Calculated properties

Sr2Ag(PO4)2 (space group C2/m), at 300 K by DFT-r2SCAN => phonon thermal conductivity (κph) 2.2 W m⁻¹ K⁻¹, phonon thermal conductivity of the isotopically pure crystal 2.2 W m⁻¹ K⁻¹, κph with boundary scattering for 100 nm grains 1.8 W m⁻¹ K⁻¹, thermal diffusivity of the lattice 1.1 mm²/s, isochoric heat capacity per unit volume 1.97 MJ/(m³ K), heat-capacity-weighted anharmonic phonon linewidth as a percentage of frequency 3.2
cubic CsC₁₀ (space group Im3̄), T = 600 K by DFT-r2SCAN => phonon thermal conductivity (κph) 0.96 W m⁻¹ K⁻¹, phonon thermal conductivity of the isotopically pure crystal 0.99 W m⁻¹ K⁻¹, κph with boundary scattering for 100 nm grains 0.89 W m⁻¹ K⁻¹, thermal diffusivity of the lattice 0.41 mm²/s, isochoric heat capacity per unit volume 2.33 MJ/(m³ K), heat-capacity-weighted anharmonic phonon linewidth as a percentage of frequency 1.2
BaTb2PdO5 (space group P4/mbm), at 300 K by DFT-r2SCAN => phonon thermal conductivity (κph) 3.3 W m⁻¹ K⁻¹, phonon thermal conductivity of the isotopically pure crystal 3.3 W m⁻¹ K⁻¹, κph with boundary scattering for 100 nm grains 2.7 W m⁻¹ K⁻¹, thermal diffusivity of the lattice 1.3 mm²/s, isochoric heat capacity per unit volume 2.48 MJ/(m³ K), heat-capacity-weighted anharmonic phonon linewidth as a percentage of frequency 2.9
monoclinic GaCuTeSe (space group Cc), T = 300 K by r2SCAN+rVV10 => phonon thermal conductivity (κph) 8.8 W m⁻¹ K⁻¹, phonon thermal conductivity of the isotopically pure crystal 9.0 W m⁻¹ K⁻¹, κph with boundary scattering for 100 nm grains 4.0 W m⁻¹ K⁻¹, thermal diffusivity of the lattice 5.4 mm²/s, isochoric heat capacity per unit volume 1.64 MJ/(m³ K), heat-capacity-weighted anharmonic phonon linewidth as a percentage of frequency 1.4
trigonal Nb₃SeI₃Br₄ (space group P3m1), T = 600 K by r2SCAN+rVV10 => phonon thermal conductivity (κph) 1.4 W m⁻¹ K⁻¹, phonon thermal conductivity of the isotopically pure crystal 1.4 W m⁻¹ K⁻¹, κph with boundary scattering for 100 nm grains 1.1 W m⁻¹ K⁻¹, thermal diffusivity of the lattice 0.99 mm²/s, isochoric heat capacity per unit volume 1.45 MJ/(m³ K), heat-capacity-weighted anharmonic phonon linewidth as a percentage of frequency 2.2
orthorhombic Lu₇GdO₁₂ (space group I2₁2₁2₁), T = 600 K by DFT-r2SCAN => phonon thermal conductivity (κph) 5.8 W m⁻¹ K⁻¹, phonon thermal conductivity of the isotopically pure crystal 5.8 W m⁻¹ K⁻¹, κph with boundary scattering for 100 nm grains 3.7 W m⁻¹ K⁻¹, thermal diffusivity of the lattice 2.1 mm²/s, isochoric heat capacity per unit volume 2.77 MJ/(m³ K), heat-capacity-weighted anharmonic phonon linewidth as a percentage of frequency 3.0
monoclinic YOF (space group P2₁/c), T = 300 K by DFT-r2SCAN => lattice contribution to the thermal conductivity parallel to a 5.6 W m⁻¹ K⁻¹, LTC along the b-axis 7.0 W m⁻¹ K⁻¹, lattice part of the thermal conductivity along c 9.3 W m⁻¹ K⁻¹
W3MoSe4S4 (space group P3m1), at 600 K by r2SCAN+rVV10 => lattice contribution to the thermal conductivity parallel to a 46 W m⁻¹ K⁻¹, LTC along the b-axis 46 W m⁻¹ K⁻¹, lattice part of the thermal conductivity along c 0.77 W m⁻¹ K⁻¹
monoclinic Fe₃MnTe₄ (space group Cm), T = 300 K by DFT-r2SCAN => lattice contribution to the thermal conductivity parallel to a 2.8 W m⁻¹ K⁻¹, LTC along the b-axis 2.6 W m⁻¹ K⁻¹, lattice part of the thermal conductivity along c 3.2 W m⁻¹ K⁻¹
orthorhombic Ga₄CaBaO₈ (space group Imm2), T = 600 K by DFT-r2SCAN => phonon thermal conductivity (κph) 1.6 W m⁻¹ K⁻¹, phonon thermal conductivity of the isotopically pure crystal 1.6 W m⁻¹ K⁻¹, κph with boundary scattering for 100 nm grains 1.4 W m⁻¹ K⁻¹, thermal diffusivity of the lattice 0.58 mm²/s, isochoric heat capacity per unit volume 2.75 MJ/(m³ K), heat-capacity-weighted anharmonic phonon linewidth as a percentage of frequency 5.7
perovskite CoKF₃, T = 300 K by r2SCAN+U => phonon thermal conductivity (κph) 3.4 W m⁻¹ K⁻¹, phonon thermal conductivity of the isotopically pure crystal 3.4 W m⁻¹ K⁻¹, κph with boundary scattering for 100 nm grains 3.1 W m⁻¹ K⁻¹, thermal diffusivity of the lattice 1.2 mm²/s, isochoric heat capacity per unit volume 2.76 MJ/(m³ K), heat-capacity-weighted anharmonic phonon linewidth as a percentage of frequency 6.8
triclinic SnAu₂F₈ (space group P1̄), T = 300 K by r2SCAN+rVV10 => phonon thermal conductivity (κph) 1.7 W m⁻¹ K⁻¹, phonon thermal conductivity of the isotopically pure crystal 1.7 W m⁻¹ K⁻¹, κph with boundary scattering for 100 nm grains 1.5 W m⁻¹ K⁻¹, thermal diffusivity of the lattice 0.68 mm²/s, isochoric heat capacity per unit volume 2.45 MJ/(m³ K), heat-capacity-weighted anharmonic phonon linewidth as a percentage of frequency 3.6
Ta2PdSe2S4 (space group C2/m), at 300 K by r2SCAN+rVV10 => phonon thermal conductivity (κph) 16 W m⁻¹ K⁻¹, phonon thermal conductivity of the isotopically pure crystal 17 W m⁻¹ K⁻¹, κph with boundary scattering for 100 nm grains 8.0 W m⁻¹ K⁻¹, thermal diffusivity of the lattice 8.9 mm²/s, isochoric heat capacity per unit volume 1.84 MJ/(m³ K), heat-capacity-weighted anharmonic phonon linewidth as a percentage of frequency 0.92
monoclinic ZnCa₂AsN (space group P2₁/m), T = 600 K by DFT-r2SCAN => phonon thermal conductivity (κph) 2.1 W m⁻¹ K⁻¹, phonon thermal conductivity of the isotopically pure crystal 2.1 W m⁻¹ K⁻¹, κph with boundary scattering for 100 nm grains 1.6 W m⁻¹ K⁻¹, thermal diffusivity of the lattice 1.0 mm²/s, isochoric heat capacity per unit volume 2.05 MJ/(m³ K), heat-capacity-weighted anharmonic phonon linewidth as a percentage of frequency 4.8
orthorhombic NbSr₅N₅ (space group Pbcm), T = 300 K by DFT-r2SCAN => lattice contribution to the thermal conductivity parallel to a 2.3 W m⁻¹ K⁻¹, LTC along the b-axis 2.5 W m⁻¹ K⁻¹, lattice part of the thermal conductivity along c 3.0 W m⁻¹ K⁻¹
NaGeNbO5 (space group P21/c), at 300 K by DFT-r2SCAN => lattice contribution to the thermal conductivity parallel to a 1.9 W m⁻¹ K⁻¹, LTC along the b-axis 2.1 W m⁻¹ K⁻¹, lattice part of the thermal conductivity along c 2.3 W m⁻¹ K⁻¹
monoclinic MgSnP₂O₈ (space group C2/m), T = 600 K by DFT-r2SCAN => phonon thermal conductivity (κph) 4.0 W m⁻¹ K⁻¹, phonon thermal conductivity of the isotopically pure crystal 4.0 W m⁻¹ K⁻¹, κph with boundary scattering for 100 nm grains 3.3 W m⁻¹ K⁻¹, thermal diffusivity of the lattice 1.3 mm²/s, isochoric heat capacity per unit volume 3.13 MJ/(m³ K), heat-capacity-weighted anharmonic phonon linewidth as a percentage of frequency 3.4
monoclinic AlTeO₃F (space group P2₁/c), T = 600 K by DFT-r2SCAN => phonon thermal conductivity (κph) 4.5 W m⁻¹ K⁻¹, phonon thermal conductivity of the isotopically pure crystal 4.5 W m⁻¹ K⁻¹, κph with boundary scattering for 100 nm grains 3.5 W m⁻¹ K⁻¹, thermal diffusivity of the lattice 1.4 mm²/s, isochoric heat capacity per unit volume 3.11 MJ/(m³ K), heat-capacity-weighted anharmonic phonon linewidth as a percentage of frequency 2.8
cubic ZrCa₆O₈ (space group Fm3̄m), T = 300 K by DFT-r2SCAN => phonon thermal conductivity (κph) 7.5 W m⁻¹ K⁻¹, phonon thermal conductivity of the isotopically pure crystal 7.6 W m⁻¹ K⁻¹, κph with boundary scattering for 100 nm grains 4.6 W m⁻¹ K⁻¹, thermal diffusivity of the lattice 3.2 mm²/s, isochoric heat capacity per unit volume 2.35 MJ/(m³ K), heat-capacity-weighted anharmonic phonon linewidth as a percentage of frequency 1.9
orthorhombic Al₂CaSiN₄ (space group Pmn2₁), T = 300 K by DFT-r2SCAN => lattice contribution to the thermal conductivity parallel to a 37 W m⁻¹ K⁻¹, LTC along the b-axis 24 W m⁻¹ K⁻¹, lattice part of the thermal conductivity along c 37 W m⁻¹ K⁻¹
monoclinic TaLaO₄ (space group P2₁/c), T = 300 K by DFT-r2SCAN => phonon thermal conductivity (κph) 2.8 W m⁻¹ K⁻¹, phonon thermal conductivity of the isotopically pure crystal 2.8 W m⁻¹ K⁻¹, κph with boundary scattering for 100 nm grains 2.4 W m⁻¹ K⁻¹, thermal diffusivity of the lattice 1.2 mm²/s, isochoric heat capacity per unit volume 2.39 MJ/(m³ K), heat-capacity-weighted anharmonic phonon linewidth as a percentage of frequency 2.8
monoclinic Sc₂CeRb₂S₆ (space group C2/m), T = 600 K by r2SCAN+rVV10 => phonon thermal conductivity (κph) 1.1 W m⁻¹ K⁻¹, phonon thermal conductivity of the isotopically pure crystal 1.1 W m⁻¹ K⁻¹, κph with boundary scattering for 100 nm grains 0.96 W m⁻¹ K⁻¹, thermal diffusivity of the lattice 0.74 mm²/s, isochoric heat capacity per unit volume 1.49 MJ/(m³ K), heat-capacity-weighted anharmonic phonon linewidth as a percentage of frequency 4.1
monoclinic NbCoO₄ (space group C2/m), T = 300 K by r2SCAN+U => lattice contribution to the thermal conductivity parallel to a 24 W m⁻¹ K⁻¹, LTC along the b-axis 33 W m⁻¹ K⁻¹, lattice part of the thermal conductivity along c 24 W m⁻¹ K⁻¹
monoclinic BiSe₂ (space group C2/m), T = 600 K by r2SCAN+rVV10 => phonon thermal conductivity (κph) 0.97 W m⁻¹ K⁻¹, phonon thermal conductivity of the isotopically pure crystal 0.97 W m⁻¹ K⁻¹, κph with boundary scattering for 100 nm grains 0.81 W m⁻¹ K⁻¹, thermal diffusivity of the lattice 0.69 mm²/s, isochoric heat capacity per unit volume 1.40 MJ/(m³ K), heat-capacity-weighted anharmonic phonon linewidth as a percentage of frequency 7.1